DFT results

revPBE gives a two-dimensional (2D) nanosheet of WMo<sub>3</sub>Te<sub>8</sub> (remark: doubtful: it includes the strain energy of another functional's geometry) an E<sub>mix</sub> (reference: MoTe<sub>2</sub> and WTe<sub>2</sub> sheets of the same type) of -0.694 meV per atom.